DFT results

compound & space group & theory & result \\
\hline
Ba$_{3}$Cu$_{6}$Ga$_{5}$ & Immm, #71 & r2SCAN & unscreened Drude ħω_p 3.54 eV; minimum unscreened plasma energy over polarizations 2.64 eV; energy of the lowest plasmon mode 11.09 eV; Q$_{LSP}$ (−ε′/ε″) at 633 nm 0.47; solar absorptivity of the opaque material 37 %; visible light transmission (VLT) through a 10 nm film 34 % \\
BaAg$_{5}$In$_{2}$ & Immm, #71 & r2SCAN & unscreened Drude ħω_p 5.02 eV; minimum unscreened plasma energy over polarizations 4.37 eV; energy of the lowest plasmon mode 8.00 eV; Q$_{LSP}$ (−ε′/ε″) at 633 nm 1.4; solar absorptivity of the opaque material 27 %; visible light transmission (VLT) through a 10 nm film 36 % \\
Ca$_{2}$ScPd$_{3}$ & P4/mmm, #123 & r2SCAN & unscreened Drude ħω_p 5.07 eV; minimum unscreened plasma energy over polarizations 4.96 eV; energy of the lowest plasmon mode 10.15 eV; Q$_{LSP}$ (−ε′/ε″) at 633 nm 1.2; solar absorptivity of the opaque material 33 %; visible light transmission (VLT) through a 10 nm film 50 % \\
CaPd$_{8}$Zn$_{4}$ & I4/mmm, #139 & r2SCAN & unscreened Drude ħω_p 4.68 eV; minimum unscreened plasma energy over polarizations 4.61 eV; Q$_{LSP}$ (−ε′/ε″) at 633 nm 0.30; solar absorptivity of the opaque material 38 %; visible light transmission (VLT) through a 10 nm film 28 %; spectral width of the indefinite-permittivity range 0.00 eV \\
Y3HfAl8 & P3m1 & r2SCAN & unscreened Drude ħω_p 3.23 eV; minimum unscreened plasma energy over polarizations 2.81 eV; energy of the lowest plasmon mode 14.81 eV; solar absorptivity of the opaque material 41 %; visible light transmission (VLT) through a 10 nm film 17 %; spectral width of the indefinite-permittivity range 0.00 eV \\
Mg$_{3}$Pd$_{3}$In$_{2}$ & Immm, #71 & r2SCAN & unscreened Drude ħω_p 5.61 eV; minimum unscreened plasma energy over polarizations 4.69 eV; energy of the lowest plasmon mode 8.99 eV; Q$_{LSP}$ (−ε′/ε″) at 633 nm 0.96; solar absorptivity of the opaque material 26 %; visible light transmission (VLT) through a 10 nm film 25 % \\
Pd$_{2}$GeSi & P2$_{1}$/m, #11 & r2SCAN & unscreened Drude ħω_p 5.24 eV; minimum unscreened plasma energy over polarizations 4.74 eV; energy of the lowest plasmon mode 18.39 eV; solar absorptivity of the opaque material 43 %; visible light transmission (VLT) through a 10 nm film 22 %; spectral width of the indefinite-permittivity range 0.00 eV \\
Sc$_{4}$Ge$_{2}$O & I4/mmm, #139 & r2SCAN & unscreened Drude ħω_p 2.59 eV; minimum unscreened plasma energy over polarizations 2.28 eV; energy of the lowest plasmon mode 9.37 eV; solar absorptivity of the opaque material 55 %; visible light transmission (VLT) through a 10 nm film 29 %; spectral width of the indefinite-permittivity range 0.00 eV \\